DFT results

At the HSE level, a bismuth atom occupying a selenium lattice site (Bi_{Se}) (next to 3 Li, 2 Mn and 1 Sc) in MnScLi2Se4 (space group P2/m, #10) (1/16 substitution) (remark: doubtful: it includes the strain energy of another functional's geometry) shows a ΔE_sub of 1.95 eV.